DFT results

Q: What does HSE06 give for Tc2Ti15Ca15O48 (space group P1)?
A: The calculated bandgap energy is 1.83 eV.

Q: What does r2SCAN give for CuY2NaSe4 (space group Cmcm)?
A: The calculated bandgap energy is 1.09 eV.

Q: What does DD-r2SCANH with spin-orbit coupling give for MgCd3Te4 (space group P-43m)?
A: The calculated bandgap energy is 2.13 eV.

Task: estimate the HSE06 result for TlBa2ReO6 (space group P21/c).
Answer: calculated bandgap energy 2.46 eV